scheelite scandium vanadate, (001)-oriented surface, film 7.9 angstroms in thickness
functional: LDA
ionization energy: 8.13 eV

ScPtAl (Pnma), (001) surface, 7.5 Å film
functional: r²SCAN
surface energy: 1.70 J m-2